compound & space group & system & method & remark & surface energy [J/m²] \\
\hline
niobium oxide Nb2O5 & C2 & (1 0 0) surface & r²SCAN & perhaps lowered by a distortion & 0.42 \\